DFT results

LC-ωPBE-D3(BJ)/SMD//B3LYP-D4 predicts that the aqueous cleavage of the Si-H bond of Si(SiH3)(PH2)(OH)-H (a cluster model of silicon with phosphorus) by F⁻ (explicit solvation by 3 further H2O, 1 mol dm⁻³ etchant, by an associative mechanism) (remark: this method missed its lab check; no saddle was found, so a constrained structure stands in for it) has a ΔG(isolated reactants → transition state 2) for cleavage of the Si–H bond at 25 °C of 95.8 kJ mol⁻¹.

GGA-PBEsol predicts that the Σ5 (310)[001] symmetric tilt grain boundary in fcc Cu (tension along z (GB normal) at 0 K, ε_xx = ε_yy = 0, 40-site bicrystal, min. width 3.6 Å, inter-GB distance 12 Å, ENCUT = 450 eV, ε_zz referred to the pure bicrystal length, σ_zz > 0 for tension) has a tensile stress at 0% strain of 0.9 GPa, a tensile stress at 3% strain of 6.2 GPa, a tensile stress at 6% strain of 10.4 GPa, a tensile stress at 9% strain of 13.7 GPa, a tensile stress at 12% strain of 16.0 GPa and a tensile stress at 15% strain of 18.0 GPa.

r²SCAN gives Sn on Si's site next to interstitial H in α-quartz SiO2 in P3221 (charge +1) (remark: such values missed their lab check; the frozen core may make Si's shifts 10 to 20% too large) a defect-induced change in the 2p binding energy of one silicon atom 2.6 Å from the center of the defect (initial-state model, relative to the perfect crystal) of 1.49 eV, a defect-induced change in the 2p binding energy of one silicon atom 3.2 Å from the center of the defect (initial-state model, relative to the perfect crystal) of 0.66 eV, an average change in silicon 2p binding energy from its perfect-crystal value for 2 atoms 3.9 Å from the defect center (initial-state approximation) of 0.90 eV and a defect-induced change in the 2p binding energy of one silicon atom 4.0 Å from the center of the defect (initial-state model, relative to the perfect crystal) of 0.67 eV.

HSE06 on r²SCAN+rVV10 geometries predicts that rutile TiO2 ((101) film clamped to the lattice of SnO2, space group Pc) (remark: not checked against measurements) has a calculated band gap of 3.70 eV.

PW6B95-D3(BJ)//ωB97X-D3(BJ) gives the gas-phase reaction Ru(C2H5)Cp(CO)2 + SiH(OSiH3)3 → Ru(Si(OSiH3)3)Cp(CO)2 + C2H6 (second reactant: a molecular model of a hydride; surface modeled: silica) (remark: not checked against measurements) a Δ_rH(298 K) of -144.6 kJ mol⁻¹.

PBE0-D3(BJ)//ωB97X-D3(BJ) gives the gas-phase reaction Al(CH3CH(CH3)O)(CH3)2 + Si(OH)(CH3)(OSiH3)2 → Al(OSi(CH3)(OSiH3)2)(CH3)2 + CH3CH(CH3)OH (second reactant: a molecular model of a silanol beside a methyl; surface modeled: a low-k organosilicate) (remark: not checked against measurements; the pair has a much lower bound form, so the molecule may stay on the site instead; the new group bends back onto the metal, which a surface may not allow) a Δ_rH(298 K) of -36.9 kJ mol⁻¹.

GGA-PBEsol predicts that wurtzite AlN with Zn on 16.7% of the cation sites and Hf on 16.7% of the cation sites ((0001) film at -2% biaxial strain, one quasi-random Al32Zn8Hf8N48 cell, single domain) (remark: not checked against measurements) has a piezoelectric stress constant e33 of 1.70 C m⁻², a piezoelectric stress constant e31 of -0.75 C m⁻², a piezoelectric stress constant e15 of -0.47 C m⁻² and a clamped-film piezoelectric coefficient e31,f of -1.48 C m⁻².

PBE0-D3(BJ)//ωB97X-D3(BJ) predicts that the gas-phase dissociative ionization e⁻ + Li(dmae) → Li + dmae⁺ (rearranged) + 2 e⁻ (dmae: 2-dimethylaminoethoxo) (remark: not checked against measurements) has a minimum energy thermochemically required for the reaction at 0 K of 8.97 eV.